Simulation summary

[DFT (r2SCAN)] Ag₃Al₅ (space group P4/mmm, no. 123), (1 1 0) face, film 10.1 angstroms in thickness: DOS near EF (about ±0.2 eV) = 0.354 states/eV per atom
[DFT (r2SCAN)] Ag₂AuIn (space group P3m1, no. 156), (112̄0) face, film 6.0 angstroms in thickness (remark: doubtful): DOS near EF (about ±0.2 eV) = 0.350 states/eV per atom
[HSE12s] Mo₆Ag (space group Fmmm, no. 69): DOS near EF (about ±0.2 eV) = 0.485 states/eV per atom
[DFT (r2SCAN)] BaLaAu₄ (space group I4̄m2, no. 119), (1 0 0) face, film 8.4 angstroms in thickness: DOS near EF (about ±0.2 eV) = 0.489 states/eV per atom
[DFT (r2SCAN)] Co₃NiAl₃ (space group R3m, no. 160), (112̄0) face, film 6.6 angstroms in thickness: DOS near EF (about ±0.2 eV) = 0.641 states/eV per atom, spin polarization near EF = -32.55 %, maximum spin magnetic moment on a single atom = 1.939 μB
[hybrid DFT (HSE06)] TiTaWAl (space group P4mm), (110) surface, 11.5 Å film: DOS near EF (about ±0.2 eV) = 0.486 states/eV per atom
[r2SCAN+SOC] Nb₆PtGa (space group I4/mmm, no. 139), (1 0 0) face, film 11.9 angstroms in thickness: DOS near EF (about ±0.2 eV) = 0.960 states/eV per atom
[DFT (r2SCAN)] BaCu (space group R-3m), (11-20) surface, 4.4 Å film: DOS near EF (about ±0.2 eV) = 0.544 states/eV per atom
[hybrid DFT (HSE06)] CsCl-type LuCd (space group Pm-3m), (110) surface, 10.2 Å film: DOS near EF (about ±0.2 eV) = 0.842 states/eV per atom
[DFT (r2SCAN)] La₆P₅S (space group C2/m, no. 12), (0 1 0) face, film 18.9 angstroms in thickness: DOS near EF (about ±0.2 eV) = 0.266 states/eV per atom
[DFT (r2SCAN)] SrLa₄Se₅ (space group I4/mmm, no. 139), (1 0 0) face, film 8.5 angstroms in thickness: DOS near EF (about ±0.2 eV) = 0.557 states/eV per atom
[DFT (r2SCAN)] ZrRu₂Si₂ (space group I4/mmm, no. 139), (1 0 0) face, film 8.1 angstroms in thickness: DOS near EF (about ±0.2 eV) = 0.566 states/eV per atom
[DFT-PBEsol] CuGePSe (space group R3m, no. 160): DOS near EF (about ±0.2 eV) = 0.180 states/eV per atom, ⟨vF⟩ = 4.160 10⁵ m/s
[DFT (r2SCAN)] MoPd₁₂ (space group Im3̄, no. 204), (0 0 1) face, film 3.7 angstroms in thickness: DOS near EF (about ±0.2 eV) = 1.350 states/eV per atom
[r2SCAN+rVV10] Hf₆MnZn₅ (space group Immm, no. 71), (0 0 1) face, film 20.5 angstroms in thickness: DOS near EF (about ±0.2 eV) = 0.575 states/eV per atom
[DFT-PBEsol] AlP₃ (space group R3̄m, no. 166): DOS near EF (about ±0.2 eV) = 0.089 states/eV per atom, modulus of rigidity (Hill average) = 41.68 GPa, Young's modulus (Voigt–Reuss–Hill average) = 106.5 GPa, second-order elastic constant C11 = 168.1 GPa, second-order elastic constant C12 = 55.11 GPa, second-order elastic constant C13 = 43.92 GPa